Calculated properties

[LAK on r2SCAN geometries] amorphous ternary oxide containing gallium and zinc in a mole ratio of 1 to 1, O atom (neighbours Ga at 1.75 Å (which has 3 O), Zn at 1.89 Å (4 O), Zn at 1.91 Å (4 O); 3.47 Å from the defect) at an O vacancy (charge +2; the missing O was bonded to 2 Ga and 1 Zn; nearest metals Zn at 2.0 Å, Ga at 2.2 Å, Ga at 2.9 Å, Zn at 3.3 Å and Ga at 3.5 Å) (remark: such values missed their lab check; a learned potential made the glass; the sign means little, as η is near 1): ¹⁷O quadrupole coupling constant (C_Q) = -4.92 MHz, asymmetry η_Q of the quadrupole coupling tensor = 0.92
[HSE06 on r2SCAN geometries] a-In–Ga–Zn–O with cation ratio In:Ga:Zn = 5:1:3, O atom (bonded to 3 In and 1 Zn; 3.78 Å from the defect) at an O vacancy with one H 3.7 Å away (charge +1; as H on metal; the missing O was bonded to 3 In and 1 Zn; the metals nearest to the vacant site are Zn at 1.6 Å, In at 2.1 Å, In at 2.6 Å, Zn at 3.0 Å and In at 3.0 Å) (remark: such values missed their lab check; a learned potential made the glass): ¹⁷O quadrupole coupling constant (C_Q) = -1.48 MHz
[HSE06 on r2SCAN geometries] Ga₂O₃ (amorphous), O atom (bonded to 3 Ga; 2.58 Å from the defect) at an O vacancy holding one H (charge -1; as H on metal; the missing O was bonded to 3 Ga; nearest metals Ga at 1.4 Å, Ga at 1.5 Å, Ga at 2.6 Å, Ga at 2.8 Å and Ga at 3.4 Å) (remark: such values missed their lab check; a learned potential made the glass; the structure isn't a minimum in HSE06; metals trap two of the electrons): ¹⁷O quadrupole coupling constant (C_Q) = 6.64 MHz
[HSE06 on r2SCAN geometries] amorphous ternary oxide containing indium and zinc in a mole ratio of 1 to 2, O atom (bonded to 2 In and 1 Zn; 2.87 Å from the defect) at interstitial H (charge -1; as H on metal; nearest metals Zn at 1.6 Å, In at 1.8 Å, Zn at 2.3 Å, Zn at 3.3 Å and In at 3.4 Å) (remark: such values missed their lab check; a learned potential made the glass; usually not the lowest form at this charge): ¹⁷O quadrupole coupling constant (C_Q) = 5.26 MHz
[r2SCAN with semicore states] a-In–Ga–Zn–O with cation ratio In:Ga:Zn = 1:4:1, O atom (bonded to 1 In and 2 Ga at 1.85 to 2.07 Å), pristine, quenched model 6 (remark: such values missed their lab check; a learned potential made the glass): ¹⁷O quadrupole coupling constant (C_Q) = 5.96 MHz
[HSE06 on r2SCAN geometries] amorphous Ga-Zn oxide (Ga:Zn = 5:1), O atom (bonded to 2 Ga and 1 Zn; 3.95 Å from the defect) at an O vacancy (charge +2; the missing O was bonded to 3 Ga; nearest metals Ga at 1.9 Å, Ga at 2.2 Å, Ga at 2.3 Å, Ga at 3.0 Å and Ga at 3.5 Å) (remark: such values missed their lab check; a learned potential made the glass): ¹⁷O quadrupole coupling constant (C_Q) = 5.16 MHz
[r2SCAN] amorphous In-Ga-Zn oxide (In:Ga:Zn = 3:2:1), O atom (bonded to 2 In and 1 Ga; 3.41 Å from the defect) at an O vacancy (charge +2; the missing O was bonded to 1 In, 1 Ga and 1 Zn; nearest metals In at 2.2 Å, Ga at 2.5 Å, Zn at 2.7 Å, Zn at 2.7 Å and In at 3.5 Å) (remark: such values missed their lab check; a learned potential made the glass): ¹⁷O quadrupole coupling constant (C_Q) = 5.77 MHz, asymmetry η_Q of the quadrupole coupling tensor = 0.43
[r2SCAN with semicore states] amorphous ternary oxide containing indium and gallium in a mole ratio of 1 to 1, O atom (bonded to 2 In and 1 Ga at 1.86 to 2.11 Å), pristine, quenched model 6 (remark: such values missed their lab check; a learned potential made the glass): ¹⁷O quadrupole coupling constant (C_Q) = 4.50 MHz
[r2SCAN with semicore states] a-In–Ga–Zn–O with cation ratio In:Ga:Zn = 1:3:6, O atom (bonded to 1 Ga and 3 Zn at 1.90 to 2.09 Å), pristine, quenched model 5 (remark: such values missed their lab check; a learned potential made the glass; the sign means little, as η is near 1): ¹⁷O quadrupole coupling constant (C_Q) = 2.60 MHz
[r2SCAN] amorphous ternary oxide containing indium and zinc in a mole ratio of 2 to 1, O atom (bonded to 4 In; 3.91 Å from the defect) at an O vacancy holding two H (charge +2; as one H on metal and a hydroxyl; the missing O was bonded to 2 In and 2 Zn; nearest metals Zn at 2.2 Å, In at 2.2 Å, Zn at 2.3 Å, In at 2.6 Å and In at 2.9 Å) (remark: such values missed their lab check; a learned potential made the glass; includes a lasting rearrangement of the glass): ¹⁷O quadrupole coupling constant (C_Q) = 2.51 MHz, asymmetry η_Q of the quadrupole coupling tensor = 0.47
[LAK on r2SCAN geometries] amorphous InGaZnO4 (cooled at 3 K/ps), O atom (bonded to 1 In, 1 Ga and 1 Zn; 3.02 Å from the defect) at an O vacancy holding one H (charge -1; as H on metal; the missing O was bonded to 1 In, 1 Ga and 1 Zn; nearest metals Zn at 1.7 Å, In at 2.0 Å, Ga at 2.6 Å, Ga at 3.4 Å and Ga at 3.6 Å) (remark: such values missed their lab check; a learned potential made the glass; metals trap two of the electrons, and in HSE06 such forms are almost never as stable as charge +1): ¹⁷O quadrupole coupling constant (C_Q) = 5.03 MHz
[LAK on r2SCAN geometries] amorphous ternary oxide containing indium and gallium in a mole ratio of 1 to 2, O atom (bonded to 1 In and 2 Ga at 1.85 to 2.15 Å), pristine, quenched model 3 (remark: such values missed their lab check; a learned potential made the glass): ¹⁷O quadrupole coupling constant (C_Q) = 5.79 MHz
[r2SCAN with semicore states] amorphous In-Zn oxide (In:Zn = 5:1), O atom (bonded to 3 In and 1 Zn at 1.90 to 2.22 Å), defect-free, quenched sample 6 (remark: such values missed their lab check; a learned potential made the glass): ¹⁷O quadrupole coupling constant (C_Q) = -2.35 MHz
[r2SCAN with semicore states] a-In–Ga–Zn–O with cation ratio In:Ga:Zn = 10:1:1, O atom (bonded to 3 In at 2.01 to 2.07 Å), pristine, quenched model 7 (remark: such values missed their lab check; a learned potential made the glass): ¹⁷O quadrupole coupling constant (C_Q) = 5.52 MHz
[LAK on r2SCAN geometries] amorphous ternary oxide containing gallium and zinc in a mole ratio of 2 to 1, O atom (bonded to 3 Ga; 2.82 Å from the defect) at interstitial H (charge -1; as H on metal; nearest metals Ga at 1.6 Å, Ga at 2.0 Å, Ga at 2.5 Å, Ga at 3.1 Å and Zn at 3.4 Å) (remark: such values missed their lab check; a learned potential made the glass; usually not the lowest form at this charge): ¹⁷O quadrupole coupling constant (C_Q) = 3.50 MHz
[LAK on r2SCAN geometries] amorphous ternary oxide containing indium and gallium in a mole ratio of 1 to 5, O atom (bonded to 1 In and 2 Ga; 2.70 Å from the defect) at an O vacancy (charge +2; the missing O was bonded to 3 Ga; nearest metals Ga at 2.2 Å, Ga at 2.3 Å, Ga at 2.3 Å, Ga at 3.4 Å and In at 3.4 Å) (remark: such values missed their lab check; a learned potential made the glass): ¹⁷O quadrupole coupling constant (C_Q) = 5.68 MHz
[r2SCAN] amorphous In-Ga oxide (In:Ga = 2:1), O atom (bonded to 4 In; 3.98 Å from the defect) at an O vacancy holding one H (charge +1; as H on metal; the missing O was bonded to 3 In and 1 Ga; nearest metals In at 2.2 Å, In at 2.2 Å, In at 2.2 Å, Ga at 2.3 Å and Ga at 4.0 Å) (remark: such values missed their lab check; a learned potential made the glass): ¹⁷O quadrupole coupling constant (C_Q) = 1.57 MHz, asymmetry η_Q of the quadrupole coupling tensor = 0.84
[LAK on r2SCAN geometries] amorphous In-Ga-Zn oxide (In:Ga:Zn = 1:1:2), O atom (bonded to 2 Ga and 1 Zn; 3.69 Å from the defect) at interstitial H (charge +1; as a hydroxyl; nearest metals Ga at 2.5 Å, Zn at 2.6 Å, Ga at 2.7 Å, In at 2.7 Å and In at 2.8 Å) (remark: such values missed their lab check; a learned potential made the glass; includes a lasting rearrangement of the glass): ¹⁷O quadrupole coupling constant (C_Q) = 4.23 MHz
[LAK on r2SCAN geometries] a-In–Ga–Zn–O with cation ratio In:Ga:Zn = 3:1:1, O atom (bonded to 2 In, 1 Ga and 1 Zn; 2.95 Å from the defect) at interstitial H (charge -1; as H on metal; nearest metals Zn at 1.6 Å, In at 2.0 Å, In at 2.7 Å, Ga at 3.1 Å and In at 3.4 Å) (remark: such values missed their lab check; a learned potential made the glass; usually not the lowest form at this charge): ¹⁷O quadrupole coupling constant (C_Q) = 1.62 MHz
[LAK on r2SCAN geometries] amorphous In-Ga-Zn oxide (In:Ga:Zn = 2:1:2), O atom (bonded to 3 In and 1 Zn; 3.21 Å from the defect) (the higher in coupling of 2 such) at an O vacancy with one H 2.2 Å away (charge -1; as H on metal; the missing O was bonded to 2 In and 1 Zn; the metals nearest to the vacant site are Zn at 1.7 Å, In at 2.0 Å, In at 2.4 Å, Zn at 2.9 Å and Ga at 3.5 Å) (remark: such values missed their lab check; a learned potential made the glass; metals trap two of the electrons, and in HSE06 such forms are almost never as stable as charge +1): ¹⁷O quadrupole coupling constant (C_Q) = 2.61 MHz
[r2SCAN] a-In–Ga–Zn–O with cation ratio In:Ga:Zn = 2:3:1, O atom (bonded to 2 In and 1 Ga; 2.71 Å from the defect) at an O vacancy holding two H (charge 0; as two H on metals; the missing O was bonded to 1 In and 2 Ga; nearest metals In at 1.9 Å, Ga at 2.0 Å, Ga at 2.5 Å, Ga at 3.2 Å and Ga at 3.6 Å) (remark: such values missed their lab check; a learned potential made the glass; includes a lasting rearrangement of the glass): ¹⁷O quadrupole coupling constant (C_Q) = 4.35 MHz, asymmetry η_Q of the quadrupole coupling tensor = 0.17
[HSE06 on r2SCAN geometries] amorphous ternary oxide containing indium and zinc in a mole ratio of 1 to 3, O atom (bonded to 1 In and 3 Zn; 3.65 Å from the defect) at an O vacancy (charge +2; the missing O was bonded to 1 In and 3 Zn; nearest metals Zn at 2.1 Å, Zn at 2.1 Å, In at 2.5 Å, Zn at 2.8 Å and In at 3.3 Å) (remark: such values missed their lab check; a learned potential made the glass): ¹⁷O quadrupole coupling constant (C_Q) = -2.77 MHz
[LAK on r2SCAN geometries] amorphous In-Ga-Zn oxide (In:Ga:Zn = 2:1:1), O atom (bonded to 4 In; 3.32 Å from the defect) at two interstitial H from a split H2 (charge 0; as one H on metal and a hydroxyl; the metals nearest to either H are In at 1.7 Å, Zn at 2.5 Å, Ga at 2.6 Å, In at 2.6 Å and Ga at 3.0 Å) (remark: such values missed their lab check; a learned potential made the glass; the structure isn't a minimum in HSE06): ¹⁷O quadrupole coupling constant (C_Q) = 1.87 MHz